Calculated properties

We ran transition-state theory on r²SCAN+rVV10 on the reaction Ge-Se + HCl → Ge-Cl + H-Se of one molecule with one Ge-Se bond in amorphous GeSe2 (at one 2.38 Å bond picked as typical, with the attacked Ge bonded to 4 Se, and the leaving Se to 2 Ge at an angle of 80° to the bond) (remark: not checked against measurements; a learned potential made the glass; the highest of 2 saddles; no tunnelling or back reaction) and found that its log10 prefactor (s⁻¹, incl. ZPE term, 900 °C) is 11.9.
We ran transition-state theory on r²SCAN+rVV10 on the reaction Si-O + H2 → Si-H + H-O of one molecule with one Si-O bond in reduced-density amorphous SiO₂ (at one 1.64 Å bond picked for a low product, with the attacked Si bonded to 4 O, and the leaving O to 2 Si at an angle of 134° to the bond) (remark: not checked against measurements; the glass is a bond-switching model; no tunnelling or back reaction) and found that its log10 prefactor (s⁻¹, incl. ZPE term, 900 °C) is 9.5.
When the reaction Si-O + CH3OH → Si-OCH3 + H-O of one molecule with one Si-O bond in organosilicate glass (SiCOH) with 25% of the bridging O atoms replaced by CH₂ (Si₃₂C₁₆O₄₈H₃₂ supercell) (at one 1.62 Å bond picked as typical, with the attacked Si bonded to 3 O and 1 C, and the leaving O to 2 Si at an angle of 143° to the bond) is calculated with transition-state theory on r²SCAN+rVV10 (remark: not checked against measurements; the glass is a bond-switching model; rough, as the saddle's unstable mode wasn't resolved; a higher saddle may lie on the way; no tunnelling or back reaction), the log10 prefactor (s⁻¹, incl. ZPE term, 25 °C) is 10.4, the intrinsic rate constant at 400 °C with the molecule in place at the bond (log10 of the value in s⁻¹) is -6.7, the base-10 logarithm of the per-bond reaction rate in s⁻¹ under equilibrium with the gas phase (p = 1 bar, T = 400 °C) is -9.6, the log10 prefactor (s⁻¹, incl. ZPE term, 400 °C) is 10.3, the intrinsic rate constant at 900 °C with the molecule in place at the bond (log10 of the value in s⁻¹) is 0.5 and the base-10 logarithm of the per-bond reaction rate in s⁻¹ under equilibrium with the gas phase (p = 1 bar, T = 900 °C) is -3.8.
We ran transition-state theory on r²SCAN+rVV10 on the reaction Si-O + CH3OH → Si-OCH3 + H-O of one molecule with one Si-O bond in SiO₂ glass with six Si atoms per OH group (represented by Si₃₆O₇₅H₆) (at one 1.61 Å bond picked for a low product, with the attacked Si bonded to 4 O, and the leaving O to 2 Si at an angle of 141° to the bond) (remark: not checked against measurements; the glass is a bond-switching model; no tunnelling or back reaction) and found that its log10 prefactor (s⁻¹, incl. ZPE term, 25 °C) is 14.8, its intrinsic rate constant at 400 °C with the molecule in place at the bond (log10 of the value in s⁻¹) is 7.5, its base-10 logarithm of the per-bond reaction rate in s⁻¹ under equilibrium with the gas phase (p = 1 bar, T = 400 °C) is 0.2, its log10 prefactor (s⁻¹, incl. ZPE term, 400 °C) is 13.8, its intrinsic rate constant at 900 °C with the molecule in place at the bond (log10 of the value in s⁻¹) is 9.9 and its base-10 logarithm of the per-bond reaction rate in s⁻¹ under equilibrium with the gas phase (p = 1 bar, T = 900 °C) is 2.0.